First-principles data

Compound  System  Theory  Remark  Result
3C-SiC:Pb (F-43m, [Pb] = 1.5×10²¹ cm⁻³, 3.12% of Si sites)  periodic dopants in the neutral charge state, lattice vectors of the r2SCAN-relaxed undoped host, spin-orbit effects omitted  TASK on r2SCAN geometries  not checked against measurements  calculated host Eg without dopants 1.990 eV; calculated E_LUMO − E_HOMO of the doped cell over the sampled k-points 2.005 eV
heavily O-doped 4H-SiC (P6_3mc) with 2.78% substitution on the C sublattice (1.3×10²¹ cm⁻³)  r2SCAN cell dimensions of the dopant-free crystal, periodic neutral dopants, k site 4-fold coordinated by Si, local point group m, spin-orbit effects excluded  LAK on r2SCAN geometries  not checked against measurements  calculated host Eg without dopants 3.008 eV